Computed values

| Crystal | Theory | Remark | Result |
|---|---|---|---|
| Au on W's site in free-standing monolayer 2H-WSe2 | hybrid DFT (HSE06) | - | q at E_F = E_VBM + E_g/2 0.00 e; highest stable charge state 1 e; stable charge state, min. -1 e |
| 2% biaxially compressed free-standing ML 2H-WS₂ containing one S_W defect | r2SCAN+rVV10 | - | q at E_F = E_VBM + E_g/2 0.00 e |
| Zr_W point defect in suspended monolayer 2H-WTe₂ | dielectric-dependent range-separated hybrid r2SCAN | - | q at E_F = E_VBM + E_g/2 -1 e; highest stable charge state 1 e; stable charge state, min. -2 e |
| Ru on Mo's site beside a vacancy of S in free-standing monolayer 2H-MoS2 | r2SCAN+rVV10 | - | q at E_F = E_VBM + E_g/2 0.00 e |
| S-site Cl in free-standing 1T-SnS₂ single layer | hybrid DFT (HSE06) | - | q at E_F = E_VBM + E_g/2 1 e; highest stable charge state 1 e; stable charge state, min. 0.00 e |
| N adatom on free-standing monolayer 2H-MoSe₂ | r2SCAN+rVV10 | - | q at E_F = E_VBM + E_g/2 0.00 e |
| Co_Pd point defect in a free-standing Cairo-pentagonal PdSe₂ monolayer | hybrid DFT (HSE06) | - | q at E_F = E_VBM + E_g/2 0.00 e; sole stable charge state 0.00 e |
| substitutional defect Cu_Ga in an unsupported GaS sheet one monolayer thick | rev-vdW-DF2 | - | q at E_F = E_VBM + E_g/2 0.00 e |
| Ti on B's site in free-standing monolayer h-BN | hybrid DFT (HSE06) | - | q at E_F = E_VBM + E_g/2 0.00 e; highest stable charge state 1 e; stable charge state, min. -1 e |
| N interstitial within a freestanding 2H-MoTe₂ monolayer | hybrid DFT (HSE06) | a charge is only barely stable | q at E_F = E_VBM + E_g/2 0.00 e; highest stable charge state 1 e; stable charge state, min. -1 e |
| H on Se's site in free-standing monolayer 1T-HfSe2 | dielectric-dependent range-separated hybrid r2SCAN | - | q at E_F = E_VBM + E_g/2 1 e; highest stable charge state 1 e; stable charge state, min. 0.00 e |
| an adatom of F on free-standing monolayer 1T-HfS2 | rev-vdW-DF2 | - | q at E_F = E_VBM + E_g/2 -1 e |
| extra Cu atom at an interstitial site inside free-standing monolayer InSe | rev-vdW-DF2 | - | q at E_F = E_VBM + E_g/2 1 e |
| freestanding 1T-PtSe₂ monolayer with one Au adatom | r2SCAN+rVV10 | - | q at E_F = E_VBM + E_g/2 0.00 e |